Calculated properties

When CdRb2GeTe4 (space group I-42m, tetragonal) is calculated with DFT (r2SCAN), the V/N is 36 Å³ per atom.